Simulation summary

Within HSE06, a V(O)-Sc(Hf) pair in monoclinic hafnia (P21/c) (charge 0, spin 1/2, on the O site with 3 Hf at a mean 2.08 Å, about C1 symmetry, nucleus: O with 3 Hf at 2.04 to 2.16 Å, 3.73 Å from the atom with the most spin) is found to have a net p spin on the atom (in its PAW sphere) of 0.005 electrons.